Simulation summary

formula; space group; case; theory; remark; result; experiment
Y5InAl2; #69; neutral missing Y atom (VY) (9-fold site), pure-element reservoirs, 32-atom supercell; vdW-DF3-opt1; doubtful: it includes the strain energy of another functional's geometry; defect formation enthalpy ΔHf 2.47 eV; -
RhCo3Pt; -; (11-20)-oriented slab, around 8 angstroms thick, outermost rhodium swapped out for iridium; r2SCAN meta-GGA; -; "mean density of states in a window of roughly ±0.2 eV centred on EF 0.914 states/eV per atom; spin polarisation near the Fermi level -45.73 %; largest atomic spin magnetic moment 2.159 μB"; -
LaFeCN; P4/nmm; -; rMS-RPBEl; -; mean density of states in a window of roughly ±0.4 eV centred on EF 0.400 states/eV per atom; -
Ta2NbWCo2; #42; -; DFT (PBEsol); -; average volume per atom 14.7 Å^3/atom; -
wurtzite-stannite Cu2CdSiS4; -; Ge incorporated on the S sublattice (GeS) (site 3 of 3), with 6.25% germanium; HSE06 hybrid DFT; -; "calculated largest gap near EF 1.020 eV; calculated ε(lowest unoccupied) − ε(highest occupied) 1.020 eV"; undoped Cu2CdSiS4 (orthorhombic, Pmn21): band gap = 2.45 eV
Mg4Zn3; #148; neutral missing Mg atom (VMg) (next to 2 Mg and 6 Zn), supercell size: 28 atoms; r2SCAN meta-GGA; -; "average outward breathing displacement of the defect's nearest neighbours -0.412 angstrom; largest displacement of a host atom 0.491 angstrom"; -
epsilon-iron monosilicide; -; Sn incorporated on the Fe sublattice (SnFe), with 3.12% tin; r2SCAN meta-GGA; doubtful: the moment doesn't fit the electron count, so bands are partly filled on this k-mesh; "total spin magnetic moment of the cell 26.75 μB; largest atomic spin magnetic moment 1.316 μB"; -
Mg14InSn; #123; neutral missing Mg atom (VMg) (site 1 of 5), pure-element reservoirs, 32-atom supercell; r2SCAN meta-GGA; doubtful; defect formation enthalpy ΔHf 0.77 eV; -
CoPTe; P213; (001) surface, 5.8 Å film; DFT-LDA; -; E_vac − E_VBM 4.85 eV; -
Pt7Ag; #225; neutral missing Pt atom (VPt) (next to 12 Pt), supercell size: 32 atoms; r2SCAN meta-GGA; -; mean density of states in a window of roughly ±0.4 eV centred on EF 1.066 states/eV per atom; -
Ti3MoAl2; #164; neutral Mo-on-Al antisite defect (MoAl), pure-element reservoirs, 54-atom supercell; PET-MAD-S 1.6 (machine-learned potential); -; defect formation enthalpy ΔHf 0.05 eV; -
Ti8Al2CN5; #164; -; HSE06 hybrid DFT; -; mean density of states in a window of roughly ±0.4 eV centred on EF 0.231 states/eV per atom; -
La2Cr2C3; #12; Cu incorporated on the Cr sublattice (CuCr), sublattice concentration 1/8; r2SCAN meta-GGA; -; substitution energy E_sub 1.00 eV; -
potassium azide (11-20); #166; 4.1 Å thick film; HSE06 hybrid DFT; -; "⟨dNN⟩ 1.549 angstrom; slab thickness between the outermost nuclei 2.022 angstrom; shortest interatomic distance d_min 1.172 angstrom"; -
W2Ni3IrCo2; #6; -; MACE-MPA-0 (machine-learned potential); -; "G_VRH 123.6 GPa; Hill-averaged Young's modulus 322.5 GPa; maximum phonon frequency at Γ (simulation cell) 255.4 cm⁻¹; formation energy referenced to the Ama2 phases of WIr2Co and WNi2Co -7.055 meV per atom; ν (Hill average) 0.305; speed of sound (longitudinal, polycrystalline) 5.542 km/s"; -
Fe5O8; C2/m; (100) surface, 9.5 Å film; DFT (PBEsol); -; "mean density of states in a window of roughly ±0.2 eV centred on EF 0.651 states/eV per atom; spin polarisation near the Fermi level -57.87 %; largest atomic spin magnetic moment 3.590 μB"; -